compound & symmetry & case & theory & remark & axial ⁹¹Zr hyperfine coupling b (A∥ = a + 2b) [MHz] \\
\hline
monoclinic zirconium dioxide & No. 14 & Fe replacing Zr (Fe$_{\mathrm{Zr}}$), charge +2, spin 3, about C1 symmetry, nucleus: Zr with 7 O at 2.04 to 2.28 Å, 3.13 Å from the atom with the most spin & DD-PBE0 on HSE06 geometries & hardly checked against measurements for such a metal; the isotropic part lacks core polarization & -0.47 \\